Simulation summary

CAM-B3LYP predicts that InGaAl3N5 [R3m] (-1.5% biaxial strain in the (0001) plane) (remark: doubtful: the k-mesh, or the interpolation on it, may be too coarse) has a computed energy gap of 6.43 eV.
HSE gives the Ba-Rh-Ga compound BaRh2Ga [#166] a computed energy gap of 0.00 eV.